{"formula": "Ca2SbS", "sg": "R-3m", "xc": "r2SCAN+rVV10", "volume [Å³ per atom]": 26.7}
{"formula": "MgAg2Al", "sg": "P4/mmm", "xc": "r2SCAN", "volume [Å³ per atom]": 17.0}